crystal  case  functional  remark  shortest bond between an Ru atom of the adsorbate and an Ru atom of the surface [Å]  closest N(ads)–Ru(surf) contact [Å]  closest C(ads)–Ru(surf) contact [Å]  closest O(ads)–Ru(surf) contact [Å]  d_max(Ru-N) within the adsorbate [Å]  d_max(C-N) within the adsorbate [Å]
Ru(Me-amd)2(CO)2 adsorbed on Ru(10-15)  Me-amd: N,N'-dimethylacetamidinate  rev-vdW-DF2  some starts fell apart, so it may be short-lived  2.96  2.01  2.03  2.22  2.48  1.47